PBE0-D3(BJ)/SMD//B3LYP-D4 predicts that the aqueous oxidation of the Ge-H bond of Ge(SiH3)2F-H (a cluster model of SiGe) by H2O2 (3 further explicit waters, etchant at 1 mol/L, multistep oxidation) (remark: this method missed its lab check) has a ΔG(separated reactants → reactant complex) at 25 °C of 24.5 kJ mol⁻¹, a free energy of activation from the separated reactants to the first transition state at 25 °C (Ge–O bond formation with 2 hydrogen transfers) of 62.1 kJ mol⁻¹, a ΔGIM relative to the sum of the isolated reactants (adduct intermediate, T = 25 °C) of 62.7 kJ mol⁻¹, a Gibbs energy of the second transition state relative to the separated reactants (Ge-O forms, H-O forms, Ge-H breaks and O-O breaks, 25 °C) of 128.9 kJ/mol and a product-complex free energy at 25 °C, referenced to the free reactants of -355.2 kJ mol⁻¹.

harmonic transition-state theory on optB88-vdW//rev-vdW-DF2 predicts that the surface reaction Rh(CH2CHCH2)* + H* = Rh* + CH3CHCH2* on the (111) facet of Rh (remark: the same calculation in rev-vdW-DF2 missed its lab check on barriers; the saddle is only one stage's, and another may be higher; DFT didn't follow the whole path) has a lg(kf/s⁻¹) at 200 °C, site-normalised, unit coverages of 4.3, a lg(kf/s⁻¹) at 300 °C, site-normalised, unit coverages of 5.7, a lg(kf/s⁻¹) at 400 °C, site-normalised, unit coverages of 6.7 and a log10 of the reverse rate coefficient in s⁻¹ per surface site at 300 °C, for unit coverages of the reacting species of 10.7.